First-principles data

| Crystal | Symmetry | Case | Functional | Remark | Result |
|---|---|---|---|---|---|
| amorphous InGaZnO4 cooled from the melt at 3 K/ps | - | O atom (neighbours Ga at 1.83 Å (which has 4 O), Zn at 2.11 Å (5 O), In at 2.24 Å (6 O), In at 2.33 Å (6 O)), defect-free, quenched sample 6, 1 eV broadening, energy scale calibrated to ZnO's measured peak | LAK with a full core hole on r²SCAN geometries | such values missed their lab check; a learned potential made the glass | oxygen K-edge XAS onset (0.25 Mb cross-section threshold) 532.37 eV; absorption-weighted mean photon energy ⟨E⟩ at the O K edge from 528 to 548 eV 538.15 eV; O K-edge NEXAFS peak position (1st of 3) 534.6 eV; hν at the 2nd of 3 O K-edge absorption maxima 537.5 eV; O K-edge XANES peak position (peak 3 of 3) 545.4 eV |
| diffusion of the interstitial Cu along the Σ5 (001) twist grain boundary in rock-salt TiN | - | - | PBEsol | not checked against measurements | ΔE_seg (reference: same defect in bulk TiN, negative = segregation favored) -7.19 eV |
| Si solute at the Σ9(114)[1-10] STGB in fcc Cu | - | one solute atom per 1.08 nm² | r2SCAN | not checked against measurements | FS segregation energy with the solute staying at the site exposed by cleavage, substitutional site in bulk Cu as zero (negative = bound) -0.35 eV |
| isolated Nb adatom at the B-type step (triangular microfacet) on Zn(0001) | - | - | r²SCAN+rVV10 | this method missed its lab check on metal adatoms; probably depends on the cell's size; one such structure, met by chance | adsorption energy of the atom from vacuum, after it has incorporated into or reconstructed the surface -5.356 eV |
| argutite (GeO2) | - | Si_Ge–Si_Ge, charge 0, atom: O with 2 Si at 1.81 to 1.88 Å and 1 Ge at 1.90 Å, 1.8 Å from the defect | r2SCAN | - | O Bader charge q (ground state) -1.50 e; change in O Bader charge relative to the perfect crystal -0.21 e |
| reaction Si3H8* → SiH3SiHSiH3* + H* on Si-terminated CoSi2(111) precovered with 1.3 iPr-amd per nm² | - | 1.49 nm² cell, iPr-amd: N,N'-diisopropylacetamidinate | harmonic transition-state theory on r²SCAN+rVV10//rev-vdW-DF2 | the same calculation in rev-vdW-DF2 missed its lab check on clean surfaces' barriers | log10 of the forward rate coefficient in s⁻¹ at 200 °C 6.8; log10 of the forward rate coefficient in s⁻¹ at 300 °C 7.6; log10 of the forward rate coefficient in s⁻¹ at 400 °C 8.2; log10 of the reactive uptake coefficient at 300 °C, excluding site blocking by the layer -5.9 |
| amorphous In-Ga-Zn-O (In:Ga:Zn = 1:3:2) | - | O atom (bonded to 1 In and 2 Zn; 2.51 Å from the defect) at an O vacancy holding one H (charge -1; as H on metal; the missing O was bonded to 2 In, 1 Ga and 1 Zn; nearest metals Ga at 2.1 Å, In at 2.2 Å, Zn at 2.2 Å, In at 2.4 Å and Zn at 3.2 Å) | r2SCAN | such values missed their lab check; a learned potential made the glass; it may ionize in a larger cell; metals trap two of the electrons, and in HSE06 such forms are almost never as stable as charge +1 | oxygen-17 quadrupolar coupling C_Q 4.17 MHz; EFG asymmetry parameter η 0.68 |
| reaction Ni(iPr-amd)2* → Ni(iPr-amd)* + iPr-amd* on Al/Ni-terminated NiAl(110) precovered with 2.4 CH3 per nm² | - | 1.64 nm² cell, iPr-amd: N,N'-diisopropylacetamidinate | harmonic transition-state theory on rev-vdW-DF2 | this method missed its lab check on clean surfaces' barriers; only an estimate, as no saddle converged; may be too fast, as any rise to the separated fragments isn't counted | log10 of the forward rate coefficient in s⁻¹ at 200 °C 6.9; log10 of the forward rate coefficient in s⁻¹ at 300 °C 8.0; log10 of the forward rate coefficient in s⁻¹ at 400 °C 8.7 |
| Ru | Fm-3m | in shear on (001) along [110], other stresses relaxed | PBEsol | - | true shear stress τ at γ = 1.4% 3.69 GPa; true shear stress τ at γ = 3.5% 9.23 GPa |
| amorphous gallium-zinc oxide (2:1 Ga:Zn) | - | O atom (bonded to 2 Ga and 1 Zn; 3.89 Å from the defect) at interstitial H (charge -1; as a hydroxyl; nearest metals Ga at 2.5 Å, Ga at 2.7 Å, Ga at 3.1 Å, Ga at 3.3 Å and Ga at 3.3 Å) | LAK on r²SCAN geometries | such values missed their lab check; a learned potential made the glass; metals trap two of the electrons; includes a lasting rearrangement of the glass | oxygen-17 quadrupolar coupling C_Q 4.81 MHz |
| adlayer of OH on Al-terminated D023-ZrAl3(110) | - | 1.47 nm² cell | RPBE//rev-vdW-DF2 | not checked against measurements; the surface itself rearranges; lies above a mixture of thinner and denser layers in rev-vdW-DF2 | mean energy of formation per adsorbate from H2O(g) and H2(g) at 8.2 per nm² -1.05 eV |
| amorphous indium-zinc oxide (5:1 In:Zn) | - | O atom (bonded to 3 In and 2 Zn; 3.33 Å from the defect) at an O vacancy (charge +2; the missing O was bonded to 4 In; nearest metals In at 2.4 Å, In at 2.4 Å, In at 2.5 Å, In at 2.6 Å and Zn at 3.7 Å) | LAK on r²SCAN geometries | such values missed their lab check; a learned potential made the glass | oxygen-17 quadrupolar coupling C_Q 2.50 MHz |
| elementary step CHC* → C2* + H* on the Al/Cu-terminated θ-CuAl2(101) surface | - | - | r²SCAN+rVV10//rev-vdW-DF2 | the same calculation in rev-vdW-DF2 missed its lab check; the surface itself rearranges | E_a from the adsorbed reactant 1.54 eV |
| P21/c HfO2 co-doped with 3.12% Y on the cation sublattice and 1.56% H on the anion sublattice | - | stress-free, one quasi-random Hf31YO63H cell | r2SCAN | not checked against measurements | one third of the trace of the optical dielectric tensor 4.53 |
| cubic Ta | Im-3m | Ta-site Sc impurity at the screw dislocation (b = 1/2⟨111⟩), Burgers vector 1/2⟨111⟩, line along ⟨111⟩, one defect per 8.5 Å of line | PBEsol | - | distance between Sc and its closest neighboring atom in the bulk 2.89 Å; q_Löwdin(Sc), bulk 0.31 e |
| the reaction Pt(CH3)3(Cp)* → Pt(CH2)(CH3)2(Cp)* + H* on Si-terminated PtSi(011) (axes b < a < c) precovered with 5.7 Cl per nm² | - | 1.58 nm² cell | rev-vdW-DF2 | the surface itself rearranges; the layer rearranges into a higher form than its reference, and a lower one may exist | carbon-hydrogen distance in the activated complex (bond being broken) 2.24 Å; magnitude of the TS imaginary frequency with the slab atoms held fixed 31 cm^-1; net adsorbate charge at the transition state from Bader analysis -0.34 e; zero-point vibrational energy correction to the forward reaction barrier -0.14 eV |
| gas-phase reaction between Ga(CH3)3 and NH2 yielding Ga(CH2)(CH3)2 and NH3 by abstraction | - | - | PBE0-D3(BJ)//ωB97X-D3(BJ) | - | enthalpy change of the reaction at 298 K -31.5 kJ mol⁻¹ |
| solid C2F6Te2 (SMILES FC(F)(F)[Te][Te]C(F)(F)F) | - | molecular crystal, space group P21/c, 4 formula units per primitive cell | r²SCAN+rVV10//rev-vdW-DF2 | the same calculation in rev-vdW-DF2 missed its lab check on differences between like compounds; melting and decomposition are ignored | log₁₀(P_sat/Pa) at -75 °C -3.5; log₁₀(P_sat/Pa) at -25 °C 0.4; log₁₀(P_sat/Pa) at 25 °C 2.9; T_sub at a vapor pressure of 1 Torr 280 K |
| polar orthorhombic ZrO2 (space group Pca2_1) with 3.12% of the cations replaced by Mg and 3.12% by Mo | - | stress-free, one quasi-random Zr30MgMoO64 cell, lowest unconstrained path found for polarization reversal in 32 formula units | LDA | not checked against measurements | polarization reversal barrier 22.5 meV per formula unit |
| orthorhombic YF3 | Pnma | H_F defect, on the 8d site with 3 Y + 8 F neighbours at a mean 2.55 Å | HSE06 | a further charge may be stable | highest stable charge state 2 e |
| gaseous Re(O)Me | - | name: methyloxorhenium | binary-encounter-Bethe (BEB) theory on G0W0 levels//ωB97X-D3(BJ) | not checked against measurements | total ionisation cross section σ_ion for 8 eV electrons 0.0286 Å²; total ionisation cross section σ_ion for 10 eV electrons 0.516 Å²; total ionisation cross section σ_ion for 12 eV electrons 1.22 Å²; total ionisation cross section σ_ion for 15 eV electrons 2.51 Å²; total ionisation cross section σ_ion for 20 eV electrons 5.01 Å²; total ionisation cross section σ_ion for 30 eV electrons 8.15 Å² |
| interstitial H near the interface of amorphous Y2O3 on amorphous SiO2 | - | 3.8 Å into the amorphous Y2O3 from interface 1, bonded to 1 O at charge +2, bonded to 3 Y at charge -1 | HSE06 | one site in one model; its depth differs with its charge | net spin magnetic moment in charge state -1 0.00 μ_B; nearest-neighbour distance of the H atom (H–Y), q = -1 2.242 Å; IAO charge on the hydrogen atom (q = -1) -0.34 e |
| hexagonal AlTi2N | P63/mmc | Os_Ti defect | RPBE on r²SCAN geometries | not checked against measurements | heat of solution of osmium (references: bulk Os and bulk Ti) 2.68 eV |
| monoclinic Ga2O3 | - | Se_O defect, on the O site with 4 Ga neighbours at a mean 2.01 Å, net spin 1 μB at charge +5 and 0 μB at charge +4 | r2SCAN | it has rearranged away from the named sites; one charge is never the lowest (negative U); an unsure charge correction; one charge would lose its carrier to a band; from an extrapolated curve; such barriers missed their lab check, and real ones can be far lower | electron capture barrier E_b (classical, CCD, initial charge state q = +5) 0.70 eV; Marcus electron-capture barrier, q = +5 0.88 eV |
| ZB ZnS(110) at a coverage of 1 H2S per top-layer Zn (2/3 as H2S*, 1/3 as SH* + H*) | - | band of the scissor of SH2 bonded to Zn (2 modes per cell) at the reacting site after the step S-H* + HfCl4 → S-HfCl3* + HCl, 1.2 nm² cell | r²SCAN+rVV10 | the product may have lower forms | harmonic wave number of the lowest-energy mode in the band 1152 cm^-1; harmonic vibrational frequency of the band's highest mode 1177 cm^-1 |
| V_GaH_2 complex near the Al2O3/GaN(0001) interface | - | 3.4 Å into the GaN from interface 1, the Ga face, (0001), of GaN against Al2O3 | HSE06 | one site in one model; this method missed its lab check | 14N isotropic hyperfine interaction at the main spin-bearing atom, charge state +2 27.0 MHz |
| rutile SnO2 | P42/mnm | Cr on Sn's site, neutral, 2 unpaired electrons | HSE06 | - | smallest eigenvalue of the on-site force-constant matrix of Cr 17.5 eV/Å²; on-site IFC of Cr (intermediate axis) 20.1 eV/Å²; Cr self-force constant along the stiffest principal axis 27.9 eV/Å² |
| the aqueous cleavage of the Si-Si bond of Si(OH)-Si at a corner of a ten-atom cage cut from silicon and capped with H, as on a (111) face (a cluster model of silicon) by NH2O⁻ | - | 3 further explicit waters, etchant at 1 mol/L, associative path | ωB97M-V/SMD//B3LYP-D4 | this method missed its lab check | electronic energy of the reactant complex relative to the isolated reactants -86.4 kJ mol⁻¹; electronic energy of the first saddle point (Si–O bond making with H transfer) relative to the separated-reactant asymptote -37.0 kJ mol⁻¹; electronic energy of the first intermediate (adduct) relative to the separated reactants -81.5 kJ mol⁻¹; electronic energy of the post-cleavage intermediate Int2 (new ligand on the central atom) relative to the separated-reactant asymptote -73.6 kJ mol⁻¹; electronic energy of TS3 (H transfer) relative to the separated reactants -38.4 kJ mol⁻¹; electronic energy of the product complex relative to the isolated reactants -141.0 kJ mol⁻¹ |
| amorphous silicon oxycarbide with 9% C and no H (modelled as Si42C10O64) | - | reaction Si-C + CH3OH → Si-OCH3 + H-C of one molecule with one Si-C bond, at one 2.05 Å bond picked for a low transition state, with the attacked Si bonded to 2 O and 2 C, and the leaving C to 4 Si at angles of 100°, 101° and 113° to the bond | r²SCAN+rVV10 | this method missed its lab check on reaction energies; the glass is a bond-switching model | overall reaction energy from the free gas molecule and guest-free glass to the product (negative if downhill) -1.00 eV |
| amorphous Ga-Zn oxide (Ga:Zn = 1:5) | - | O atom (bonded to 4 Zn; 3.12 Å from the defect) at interstitial H (charge -1; as a hydroxyl; nearest metals Zn at 2.5 Å, Zn at 2.6 Å, Zn at 2.7 Å, Zn at 2.8 Å and Zn at 2.9 Å) | HSE06 on r²SCAN geometries | such values missed their lab check; a learned potential made the glass; metals trap two of the electrons, and in HSE06 such forms are almost never as stable as charge +1; includes a lasting rearrangement of the glass | oxygen-17 quadrupolar coupling C_Q 2.05 MHz |
| tetragonal Mo5Si3 | I4/mcm | W5Si3-type structure, in tension along [100], other stresses relaxed | r2SCAN | - | ε_trans along [010] at ε_axial = +1% -0.3 %; ε_trans along [010] at ε_axial = +2.5% -0.7 %; ε_trans along [010] at ε_axial = +5% -1.4 %; ε_trans along [010] at ε_axial = +7.5% -2.2 %; ε_trans along [010] at ε_axial = +10% -2.9 %; ε_trans along [010] at ε_axial = +12.5% -3.6 % |
| cubic Y2O3 | - | Ca_Y–Al_Y, charge 0, spin 1/2, on the Y site with 6 O at a mean 2.28 Å and the Y site with 6 O at a mean 2.28 Å, about C1 symmetry, nucleus: Y with 6 O at 2.23 to 2.38 Å, 2.28 Å from the atom with the most spin | HSE06 | a lower, rearranged state exists; the isotropic part lacks core polarization | ⁸⁹Y isotropic hyperfine coupling constant 6.79 MHz; ⁸⁹Y uniaxial hyperfine constant (A∥ − a_iso)/2 0.09 MHz |